Computed values

Formula, Space group, System, Functional, Remark, Result
the reaction SiHN(CH3)2* → SiN(CH3)2* + H* on Si-terminated C54-TiSi2(111), -, -, r²SCAN+rVV10//rev-vdW-DF2, not checked against measurements, ΔrE for separately adsorbed species 0.17 eV
Mg substituting for Ru at the Σ3 (112)[1-10] symmetric tilt grain boundary in CsCl-type RuAl, -, 1.15 solute atoms per nm², LAK + Landauer transport, the same calculation in r2SCAN missed its lab check on pure metals' clean boundaries; may not be converged, segregation-induced change in GB specific resistance 0.245 fΩ m²; specific resistance (resistance × area) 0.942 fΩ m²; mean electron reflectivity 56.2 %; Landauer conductance divided by cross-sectional area 0.5969 ×10¹⁵ S/m²
InGaZnO4 in a low-density amorphous state at 4.75 g/cm³, -, "Ga atom (bonded to 4 O at 1.80 to 1.87 Å), undefected host, quenched structure no. 1", r²SCAN with semicore states, "such values missed their lab check; a learned potential made the glass; the sign means little, as η is near 1", nuclear quadrupole coupling constant C_Q of ⁷¹Ga 13.1 MHz
vacuum-separated ZrO2 (011) slab containing 8 cation planes and constructed from the non-centrosymmetric orthorhombic structure (space group Pca2_1), -, "polar along c, each face carrying 1 NH3 per 38 Å² surface cell", r²SCAN+rVV10, not checked against measurements; it may have no barrier to the lower form; sensitive to the arrangement of H; only metastable, vacuum level step across the film (positive-polarization side minus negative-polarization side) -1.94 eV
"hydroxylated bixbyite Y2O3(111), with 3.1 bridging OH per nm²", -, "surface Y atom (bonded to 5 O; 1.4 Å below the adsorbate-free surface's top heavy atom) beside the adsorbed product of the step O-H* + HfCl4 → O-HfCl3* + HCl, coverage 0.52 per nm²", HSE06 ΔSCF on r²SCAN+rVV10 geometries, "its lab check passed, but had no case like this; its calibration, in a metal, may not carry over; the product may have lower forms; less sure for a transition metal in a compound", "Y 3d5/2 core ionization energy (relative to the vacuum level of the surface with no adsorbate, calibrated using one experimental peak) 160.39 eV"
aluminium, "Fm-3m, no. 225", "cleavage along a (111) plane doped with Be at Al sites, Be coverage 3.63 atoms nm⁻² or 1 per 4 primitive 1×1 cells, no net cell charge, cleavage through a 2.30 Å interlayer gap", r²SCAN+rVV10 on r²SCAN geometries, not checked against measurements, relaxed cleavage energy (sum over both faces) 2.30 J/m^2
S-decorated 52.2° Σ75 (3 -4 0)/(2 -11 10) asymmetric GB of CsCl-structured NiAl, -, "most stable arrangement found, 3.25 solute atoms per nm²", RPBE, not checked against measurements; the solute changed the boundary's structure, mean segregation energy per solute atom (segregated state minus most stable site in bulk NiAl) -4.01 eV
"initially bare β-Si3N4(10-10), after replacing 3.0 N per nm² by 3 F each", -, "reaction N(surface) + 3 HF(g) → 3 F(surface) + NH3(g), 1.32 nm² cell", HSE06//r²SCAN+rVV10, "not checked against measurements; a rebuilt layer, which a real surface needn't reach", mean energy of reaction for building up this coverage from zero -6.10 eV; ΔEr averaged over the coverage interval starting at 2.3 nm⁻² and ending at this coverage -2.82 eV
amorphous indium-zinc oxide (1:2 In:Zn), -, "Zn atom (bonded to 4 O at 1.93 to 2.11 Å), undefected host, quenched structure no. 2", r²SCAN with semicore states, such values missed their lab check; a learned potential made the glass, QCC C_Q for Zn-67 16.2 MHz
SiH2F2* → SiH2F* + F* on the Mo/Si-terminated (110) surface of tetragonal MoSi2, -, -, rev-vdW-DF2, this method missed its lab check; it probably has a faster way to split, transition-state energy relative to the adsorbed reactant 0.78 eV; transition-state energy referenced to the vapour-phase reactant -0.47 eV
otherwise H-covered Si(110), -, "band of the bend of SiH bonded to Ge and two Si (mixed with the bend of SiH bonded to three Si; 3 modes per cell) at the reacting site before the step SiH2Cl2(g) → SiHCl2* + H* (at two bonded surface atoms (bare Ge and bare Ge)), 1.3 nm² cell", r²SCAN+rVV10, -, relative weight of the specified vibration in the band 60 %
gas-phase dissociative ionization e⁻ + Te(NHMe)2 → Te(NHMe) + NHMe⁺ (rearranged) + 2 e⁻, -, -, r²SCAN-D4//ωB97X-D3(BJ), not checked against measurements, thermodynamic energy threshold E_thr at 0 K 7.99 eV
Br-covered Ir(111) (1.0 Br atoms per nm² on the terrace), -, "etch step *Ir + *Br → IrBr(g) (the Ir is an adatom, and takes Br from the terrace), 1.02 nm² supercell", rev-vdW-DF2//r²SCAN+rVV10, not checked against measurements; its electronic state is in doubt; the open-shell product is less sure, reaction energy to the separated products 5.05 eV
gaseous ethylene glycol, -, "C atom (bonded to 2 H, O and C; one of 2 alike), isolated molecule", HSE06 ΔSCF on r²SCAN+rVV10 geometries, -, carbon 1s ionisation energy referred to the vacuum level and calibrated against one measured line 292.34 eV; ΔBE(C 1s) vs. gas-phase CH4 (reference C bonded to 4 H) 1.50 eV
gallium mononitride, -, Ni_Ga, r²SCAN, -, "Q_Bader(Ni), q = 0 1.20 e; Q_Bader(Ni), q = -1 1.05 e"
Ru substituting for Sc at the Σ5 (310)[001] symmetric tilt grain boundary in L1_2-Al3Sc, -, solute concentration at the boundary of 1 atom/1.06 nm², RPBE, not checked against measurements, "Rice-Wang change in work of separation per solute atom, solute at its most stable site on either fracture surface (negative if embrittling) -0.16 eV"
rutile tin(IV) oxide, -, Cu_i, r²SCAN with HSE06 band edges, a lower state may be missing, "ZPL energy for hole capture by the +1 charge state 2.21 eV; E_rel (h⁺ capture at q = +1) 0.86 eV; mean phonon energy ħω for hole capture at q = +1 53 meV; S (Huang–Rhys, lower bound) for h⁺ capture at q = +1 16.2; classical nonradiative hole-trapping barrier (defect charge +1 before capture) 0.53 eV; PL band width W(300 K) for hole capture by the +1 state 0.57 eV"
m-hafnium dioxide, -, "Mg_Hf, charge -1, spin 1/2, about C1 symmetry, nucleus: Hf with 7 O at 2.03 to 2.22 Å, 2.16 Å from the atom with the most spin", r²SCAN on HSE06 geometries, this charge is never the stable one, net spin within the atom's Voronoi cell -0.013 electrons
α-cristobalite SiO2 cut along the (101) plane and hydroxylated to 4.9 Q³ Si–OH groups per nm², -, "etch step (*O)Si(OH)3 + H2O(g) → *OH + Si(OH)4(g) (H2O breaking the last Si-O back bond; once the site has reacted with 2 H2O), cell area 1.63 nm²", HSE06-D3(BJ)//r²SCAN+rVV10 with a ωB97M-V cluster correction, not checked against measurements, adsorption energy E_ads before reaction (negative = exothermic) -0.75 eV; relative energy of the separated products (separated reactants = 0) 0.79 eV; ΔE (separated reactants → adsorbed products) -0.31 eV; desorption energy E_des of the volatile product 1.10 eV
Si0.5Ge0.5(100)-(2×1) slab with every dimer atom bonded to a single H, -, "etch step (*Si)SiF3 + HF(g) + H2O(g) → *SiH + H2O(g) + SiF4(g) (HF breaking the last Si-Si back bond, with H2O as the proton's relay; once the site has reacted with 2 HF), Si site, starting bond distances to F/F/F/Si = 1.58/1.59/1.59/2.33 Å, 1.22 nm² cell", r²SCAN+rVV10, one random arrangement of the alloy, length of the newly formed Si-H bond in the product 1.49 Å
4H-carborundum, "P6_3mc, no. 186", "Be_C, ground-state configuration in each charge state", HSE, the same atoms are lower as another defect; not checked against measurements, "relaxation volume in charge state -2 with the Fermi level at the valence band maximum 10.8 Å3; charge-state -2 relaxation volume, Fermi level pinned to the conduction band edge 10.1 Å3; strain derivative of the defect formation energy, dE_f/dε, for biaxial tension in the (001) plane, q = -2, EF at the VBM -220 meV/%; dE_f/dε (uniaxial stress ∥ [100], tensile ε > 0, q = -2, EF = E_VBM) -87 meV/%"
surface reaction MoO2_ads → MoO_ads + O_ads on single-crystal Mo(110), -, -, harmonic transition-state theory on rev-vdW-DF2, this method missed its lab check on barriers; the saddle has no imaginary mode on a rigid slab; an earlier saddle may be higher, "log10 k_fwd (s⁻¹) at 200 °C 10.8; log10 k_fwd (s⁻¹) at 300 °C 11.1; log10 k_fwd (s⁻¹) at 400 °C 11.3; log10 of the reverse rate coefficient in s⁻¹ per surface site at 300 °C, for unit coverages of the reacting species 11.0"
the gas-phase dissociation IrMeF3⁺ → IrMeF2⁺ + F, -, -, ωB97M-V//ωB97X-D3(BJ), not checked against measurements, 0 K dissociation energy 2.95 eV
reaction Cu(Cp)* → Cu* + (Cp)* on Al-terminated θ-CuAl2(001), -, -, optB88-vdW//rev-vdW-DF2, the same calculation in rev-vdW-DF2 missed its lab check; the saddle has no imaginary mode on a rigid slab; the surface itself rearranges, transition-state energy relative to the adsorbed reactant 0.37 eV